Calculated properties

At the PBE+D3(BJ) level, ordered In0.5Ga0.5As in Pm, monoclinic shows a ΔH_f of -0.22 eV/atom.
According to SevenNet-l3i5 (machine-learned potential), α-Ga2O3 in R-3c, rhombohedral has a ΔH_f of -1.82 eV/atom. As measured, Ga2O3 (β, C2/m) has a formation enthalpy of -260.3 kcal/mol, or -2.258 eV/atom (298 K).
At the PBEsol level, TaTiSr2O6 in P4/mmm, tetragonal shows a ΔH_f of -3.18 eV/atom.
According to PBEsol, Zr2Hf2CN3 in R3m, rhombohedral has a ΔH_f of -1.75 eV/atom.
At the PBE level, CaCd2N2 in I4/mmm, tetragonal (remark: doubtful: it includes the strain energy of another functional's geometry) shows a ΔH_f of 0.21 eV/atom.
According to PBEsol, VMo2Ti2N5 in I4mm, tetragonal has a ΔH_f of -1.15 eV/atom.
According to LDA, In3BP4 in P-43m, cubic has a ΔH_f of -0.07 eV/atom.
According to r2SCAN+rVV10, Ge2O3 in Cmcm (remark: doubtful: it includes the strain energy of another functional's geometry) has a ΔH_f of -1.48 eV/atom.
According to MACE-MPA-0 (machine-learned potential), PbHfSrBaO6 in Pmm2, orthorhombic has a ΔH_f of -2.66 eV/atom.
At the r2SCAN level, CoNiSi4 in Imma shows a ΔH_f of -0.43 eV/atom.
At the r2SCAN level, TiMoTa2Si4 in Pmm2, orthorhombic shows a ΔH_f of -0.29 eV/atom.
At the rSCAN level, SnAl2SrO6 in P-3m1, trigonal (remark: doubtful: it includes the strain energy of another functional's geometry) shows a ΔH_f of -2.64 eV/atom.
At the MACE-MPA-0 (machine-learned potential) level, Ti2ZrPb3O9 in P4mm, tetragonal (remark: doubtful: it includes the strain energy of another functional's geometry) shows a ΔH_f of -2.49 eV/atom.
At the PBEsol level, SnCd4S6 in Cc, monoclinic shows a ΔH_f of -0.52 eV/atom.
At the PBEsol level, Al3NiPt4 in P3m1, trigonal shows a ΔH_f of -0.58 eV/atom.
At the PBEsol level, BGaAlP3 in Imm2, orthorhombic shows a ΔH_f of -0.26 eV/atom.